(O$_2$)_i in a-InGaZnO$_4$ (3 K/ps quench), site beside a cavity, triplet O$_2$ when q = 0, no metal–O bond at either end, n-type limit with E$_F$ at the CBM, vs. O$_2$ gas; HISS (remark: a learned potential made the glass; not checked against measurements, and a related check on crystals missed; without dispersion; one site in one model); formation energy in charge state 0: 0.51 eV; formation energy in charge state -1: -0.26 eV; formation energy in charge state -2: -0.85 eV
C$_2$F$_5$⁺ + H + 2e⁻ channel in electron ionization of gaseous C$_2$HF$_5$, parent molecule: pentafluoroethane; PBE0-D3(BJ)//ωB97X-D3(BJ); thermochemical onset at 0 K: 13.47 eV
dissociation of adsorbed MoO(NH)Cl$_2$ into adsorbed MoO(NH)Cl and Cl on Mo/N-terminated β-Mo$_2$N(001); harmonic transition-state theory on RPBE//rev-vdW-DF2 (remark: the program warned about an electronic state); log10 k$_{fwd}$ (s⁻¹) at 200 °C: 9.3; log10 k$_{fwd}$ (s⁻¹) at 300 °C: 9.9; log10 k$_{fwd}$ (s⁻¹) at 400 °C: 10.4; log10 of the reverse rate constant in s⁻¹ at 300 °C, per site at unit coverages: 11.8
α-moly disilicide, Mo$_\text{Si}$; GGA-PBEsol (remark: not checked against measurements); trace of the relaxation volume tensor: 6.4 Å3; difference in total spin moment between the defective and perfect supercells, M(defect) − M(perfect): 0.0 μB; slope of the defect formation energy versus biaxial strain in the (001) plane (tensile positive): -113 meV/%; ∂E$_{form}$/∂ε for [100] uniaxial loading with free lateral relaxation, tensile strain positive: -42 meV/%
ScCuSi (Pnma), r2SCAN structure, axes b < a < c; r2SCAN + Boltzmann transport with a constant relaxation time (remark: this method missed its lab check on Hall coefficients for a constant mean free path); normal Hall coefficient at 295 K (low field along a, negative for n-type conduction): 8.22 ×10⁻¹⁰ m³/C; low-field ordinary Hall constant at 295 K for a field applied along the b direction (positive if hole-like): -2.71 ×10⁻¹⁰ m³/C; ordinary part of the weak-field Hall coefficient at 295 K for H//c (R$_H$ < 0 if electron-like): 15.0 ×10⁻¹⁰ m³/C; ordinary ⟨R$_H$⟩ (295 K, B → 0, orientation average): 6.83 ×10⁻¹⁰ m³/C
gas-phase EI fragmentation pathway SF$_3$Br + e⁻ → SF$_2$Br + F⁺ + 2e⁻; B2GP-PLYP-D3(BJ)//ωB97X-D3(BJ) (remark: not checked against measurements); thermochemical onset at 0 K: 20.96 eV
Ga$_2$O$_3$ (amorphous), O atom (bonded to 3 Ga at 1.86 to 1.97 Å), quenched sample no. 3, free of defects; LAK on r2SCAN geometries (remark: such values missed their lab check; a learned potential made the glass); oxygen-17 quadrupolar coupling C_Q: 5.58 MHz
clean Cu(111) surface, full inhibitor layer of 1-hexyne (bound by BuCCH → C6H9* + ½ H2), in-plane cell area 1.48 nm², areal density of 6.1 molecules/nm²; r2SCAN+rVV10 (remark: this method missed its lab check on layers' densities and losses); mean reaction energy per molecule: -1.18 eV; ΔE for re-adding the most weakly bound molecule to the layer: -1.47 eV
non-crystalline Ga-Zn oxide of metal composition Ga:Zn = 2:1, O atom (bonded to 3 Ga; 2.84 Å from the defect) at an O vacancy holding two H (charge +2; as one H on metal and a hydroxyl; the missing O was bonded to 3 Ga; nearest metals Ga at 1.6 Å, Ga at 2.0 Å, Ga at 2.7 Å, Ga at 3.4 Å and Ga at 3.4 Å); LAK on r2SCAN geometries (remark: such values missed their lab check; a learned potential made the glass; includes a lasting rearrangement of the glass; the sign means little, as η is near 1); oxygen-17 quadrupolar coupling C_Q: 4.31 MHz
an isolated pair of neutral H and Rb atoms, lowest electronic state found, relative to the separate atoms; scalar-relativistic Hartree-Fock (remark: not checked against measurements); interaction energy ΔE$_{int}$ at 2 Å: -0.385 eV
the gas-phase dissociation FeI(CO) → Fe(CO) + I; PBE0-D3(BJ)//ωB97X-D3(BJ) (remark: not checked against measurements; a ground state's spin is unsure); bond dissociation energy at 0 K: 3.68 eV
homoepitaxial Au adatom on Au(111) under 3% biaxial compressive strain; transition-state theory on RPBE with r2SCAN+rVV10's prefactor (remark: not checked against measurements; only a scale, as the barrier is under 3 kT); adatom hop rate per path along the easy diffusion direction at 25 °C: 1.2e+11 s⁻¹; adatom hop rate per path along the easy diffusion direction at 100 °C: 1.9e+11 s⁻¹; adatom hop rate per path along the easy diffusion direction at 250 °C: 3.2e+11 s⁻¹; adatom hop rate per path along the easy diffusion direction at 400 °C: 4.3e+11 s⁻¹
SiI$_3$CH$_2$CHCH$_2$/NiSi$_2$(111) (Si-terminated); rev-vdW-DF2; d$_{min}$(C–Si), adsorbate C to surface Si: 1.95 Å; longest C-C bond length in the adsorbate: 1.58 Å; intra-adsorbate C–Si bond length: 1.90 Å; r$_{max}$(Si–I), adsorbate-internal bonds: 2.48 Å
rock-salt-structured MgO with Mg-site Be substitution (1 in 16 f.u.), Cm-symmetry film with +2% equibiaxial strain in the (001) plane; r2SCAN+rVV10 (remark: not checked against measurements); energy of the strained cell relative to the stress-free cell: 13.6 meV per formula unit; ½(σ$_{11}$ + σ$_{22}$) in the film plane (positive when tensile): 5.7 GPa
clean C54-TiSi$_2$(001), surface Ti atom (bonded to 8 Si, and to P of the adsorbate; level with the adsorbate-free surface's top heavy atom) beside intact adsorbed PH3, at a coverage of 0.64/nm²; r2SCAN ΔSCF on r2SCAN+rVV10 geometries (remark: its lab check passed, but had no case like this; the thin slab distorts; the surface is metastable, as it has a lower form; its calibration, in a metal, may not carry over; at best metastable, as a reacted form is lower); Ti 2p3/2 XPS peak position on a Fermi-referenced binding-energy scale calibrated with one measured line: 453.70 eV
the aqueous cleavage of the Si-N bond of Si(NH2)2F-NH2 (a cluster model of silicon nitride) by OH⁻, 3 further explicit waters, etchant at 1 mol/L, associative path; r2SCAN-D4/SMD//B3LYP-D4 (remark: this method missed its lab check); free energy of the adduct INT4 relative to the isolated reactants at 25 °C: -12.6 kJ mol⁻¹; relative free energy of the product complex (PC) at 25 °C, with the sum of the isolated reactants set to zero: -47.1 kJ mol⁻¹
conversion of Ti(CH$_3$CH(CH$_2$)CH$_3$)(CH$_3$)Cl$_2$* to Ti(CH$_3$)Cl$_2$* plus CH$_3$CH(CH$_2$)CH$_3$* on the Al$_3$Ti(110) slab terminated by aluminum; r2SCAN+rVV10//rev-vdW-DF2 (remark: this method puts whole depositions too far uphill; may include the slab's own magnetism); energy of reaction with all species adsorbed separately: 0.17 eV
gaseous CHCl, name: chloromethylene; ωB97M-V//ωB97X-D3(BJ) (remark: not checked against measurements); negative-ion vertical detachment energy: 1.49 eV
amorphous In-Ga-Zn-O (In:Ga:Zn = 2:1:1), O atom (bonded to 1 In, 1 Ga and 1 Zn; 3.61 Å from the defect) at an O vacancy holding one H (charge +1; as H on metal; the missing O was bonded to 2 In and 2 Zn; nearest metals Zn at 1.8 Å, Zn at 2.0 Å, In at 2.3 Å, In at 2.6 Å and Ga at 3.4 Å); r²SCAN (remark: such values missed their lab check; a learned potential made the glass); oxygen-17 quadrupolar coupling C_Q: 5.30 MHz; asymmetry η$_Q$ of the quadrupole coupling tensor: 0.52
non-crystalline In-Ga oxide of metal composition In:Ga = 3:1, H atom (neighbours Ga at 1.76 Å (which has 4 O), In at 1.86 Å (4 O); nearest O at 2.58 and 2.61 Å) at an O vacancy holding one H (charge +1; as H on metal; the missing O was bonded to 1 In and 2 Ga; nearest metals Ga at 2.1 Å, In at 2.3 Å, Ga at 2.7 Å, Ga at 3.3 Å and In at 3.5 Å); HSE06 on r2SCAN geometries (remark: such values missed their lab check, which had only other elements; a learned potential made the glass); quadrupolar coupling C_Q(²H): 0.047 MHz; asymmetry η$_Q$ of the quadrupole coupling tensor: 0.80
Al7BN8 (Cm), vanadium (V, which isn't a vacancy) on Al's site, an ordered alloy, on the 4b site with 4 N neighbours at a mean 1.90 Å; HSE (remark: less sure for a partly filled d or f shell; the carriers may be the host's own; a charge may not be stable; the host's gap may be too narrow; this method missed its lab check); ε(−1/−2) − E$_v$: 4.75 eV; E$_c$ − ε(−1/−2): 0.31 eV
amorphous SiO2 with 4.1 OH per nm², etch step (*O)Si(OH)3 + H2O(g) → *OH + Si(OH)4(g) (H2O breaking the last Si-O back bond; once the site has reacted with 2 H2O), at the Si that starts bonded to O at 1.62, O at 1.63, O at 1.63 and O at 1.63 Å, whose 1.63 Å bond breaks, 1.45 nm² cell; HSE06-D3(BJ)//r2SCAN+rVV10 with a ωB97M-V cluster correction (remark: not checked against measurements; one patch of a glass that a learned potential made; one site of one small amorphous model; the surface is metastable, as it has a lower form); energy change on adsorption of the intact reactant (negative if bound): -0.64 eV; E(separated products) − E(separated reactants): 0.80 eV; relative energy of the adsorbed product state (separated reactants = 0): 0.03 eV; desorption energy E$_{des}$ of the volatile product: 0.77 eV
single gas-phase pair of neutral Be and Bi atoms, pair energy minus the sum of the isolated-atom energies, lowest state found; scalar-relativistic ωB97M-V (remark: not checked against measurements); interaction energy ΔE$_{int}$ at 0.45 Å: 780.3 eV; interaction energy ΔE$_{int}$ at 0.5 Å: 584.3 eV; interaction energy ΔE$_{int}$ at 0.6 Å: 345.2 eV; interaction energy ΔE$_{int}$ at 0.7 Å: 208.5 eV
single gas-phase pair of neutral Cd and Bi atoms, energetically lowest electronic state obtained; scalar-relativistic r2SCAN; E$_{HOMO}$ at R = 0.9 Å: -1.61 eV; E$_{HOMO}$ at R = 1 Å: -2.83 eV; E$_{HOMO}$ at R = 1.1 Å: -5.62 eV; E$_{HOMO}$ at R = 1.2 Å: -6.19 eV; E$_{HOMO}$ at R = 1.3 Å: -5.90 eV; E$_{HOMO}$ at R = 1.4 Å: -5.54 eV